First-principles data

Crystal & Case & Functional & Remark & Result \\
\hline
amorphous Al2O3 with 7.2 F per nm² & surface Al atom (bonded to F and 3 O; 1.6 Å below the adsorbate-free surface's top heavy atom) beside intact adsorbed H2O2, coverage 0.90 per nm² & PBEsol ΔSCF on r2SCAN+rVV10 geometries & its lab check passed, but had no case like this; one small patch, and a learned potential made the glass; the surface is metastable, as it has a lower form; a bond of the surface opens & Al 2p3/2 CLS relative to the substrate component -0.10 eV \\
(0001) surface of AlN with three fluorine atoms for every four outermost aluminum atoms & surface Al atom (bonded to 3 N, and to N of the adsorbate; 1.9 Å below the adsorbate-free surface's top heavy atom) beside intact adsorbed aniline, coverage 1.00 per nm² & PBEsol ΔSCF on r2SCAN+rVV10 geometries & its lab check passed, but had no case like this; the slab has an unscreened polarization field; the slab's own field lowers the top's lines by roughly 0.55 eV against the substrate's; a bond of the surface opens & Al 2p3/2 CLS relative to the substrate component 0.04 eV \\
Ge(100)-(2×1), with one SH and one H on each dimer, and every SH on the same side of the row & Al atom (in C2H6Al; bonded to 2 C, and to 2 S of the surface) of the adsorbed product of the step S-H* + AlMe3 → S-AlMe2* + CH4, coverage 0.78 per nm² & r2SCAN ΔSCF on r2SCAN+rVV10 geometries & not checked against measurements; the product may have lower forms & Al 2p3/2 CLS (ref. Al bonded to 3 C in TMAl gas) -1.54 eV; initial-state term of the Al 2p3/2 BE shift, ref. Al bonded to 3 C in gaseous AlMe3 0.54 eV; core-hole screening contribution to the Al 2p3/2 BE shift, referenced to Al bonded to 3 C in gaseous Al(CH3)3 -2.08 eV \\